Computed values

Task: estimate the r2SCAN meta-GGA result for lithium strontium orthosilicate in I-42m.
Answer: net magnetic moment 0.00 μB per atom